Calculated properties

formula & symmetry & system & theory & remark & result \\
\hline
ordered Hf₀.₅Zr₀.₅SiO₄ & #119 & +6.75% shear strain between [110] and [001] & DFT-PBE & - & avg. NN distance rNN 1.723 Å; shortest O nearest-neighbour distance 1.637 Å; d_max from O to its first coordination shell 1.658 Å \\
ordered Sn₀.₂₅Si₀.₂₅Ge₀.₅ & #122 & -1% uniaxial strain along [001] & PET-MAD-S 1.6 (machine-learned potential) & - & softest optical mode frequency at q = 0 (negative if unstable) 72.74 cm^-1 \\
ScHO₂ & #36 & at 2 GPa & DFT-HSE06 & - & calculated lowest direct band-gap energy E_dir 6.240 eV \\
Ga₂B₂N₃P & #156 & - & rVV10 & - & mean density of states in a window of roughly ±0.2 eV centred on EF 0.231 states/eV per atom \\
ordered Ge₀.₆₂₅Si₀.₃₇₅ & #25 & - & TPSS & doubtful: it includes the strain energy of another functional's geometry & formation energy per atom 0.04 eV per atom \\
NbMnB & #189 & - & PET-OMat-S (machine-learned potential) & - & softest optical mode frequency at q = 0 (negative if unstable) 189.8 cm^-1 \\
Rb₄HCl₃ & #123 & - & DFT-r2SCAN & doubtful: it includes the strain energy of another functional's geometry & formation energy per atom -1.71 eV per atom \\
AuSbTeSe & #160 & - & DFT-PBEsol & - & volume per atom 24.3 A^3/atom \\